Sc3In3Ga2N8 [P2/m] by DFT-r2SCAN -> minimum distance from Sc to its nearest neighbors 2.207 Å, maximum first-shell bond length around scandium 2.292 Å
ScSbSe3 [P2_1/m, No. 11] by r²SCAN+D3(BJ) -> minimum distance from Sc to its nearest neighbors 2.700 Å, maximum first-shell bond length around scandium 2.806 Å
wolframite-type ScNbO4 [P2/c] by DFT-r2SCAN -> minimum distance from Sc to its nearest neighbors 2.062 Å, maximum first-shell bond length around scandium 2.195 Å
Sc2Te2Se [Cc, No. 9] by DFT-HSE06 -> minimum distance from Sc to its nearest neighbors 2.708 Å, maximum first-shell bond length around scandium 3.044 Å
Rb2YScSe4 [P2/m, No. 10] by DFT-r2SCAN -> minimum distance from Sc to its nearest neighbors 2.767 Å, maximum first-shell bond length around scandium 2.782 Å
ScBrI2 [C2/m, No. 12] by HSE06+D3 -> minimum distance from Sc to its nearest neighbors 2.655 Å, maximum first-shell bond length around scandium 2.883 Å
Y3Sc2InN6 [C2/m, No. 12] by DFT-r2SCAN -> minimum distance from Sc to its nearest neighbors 2.234 Å, maximum first-shell bond length around scandium 2.417 Å
thortveitite-type Sc2Ge2O7 [C2/m] by DFT-r2SCAN -> minimum distance from Sc to its nearest neighbors 2.075 Å, maximum first-shell bond length around scandium 2.185 Å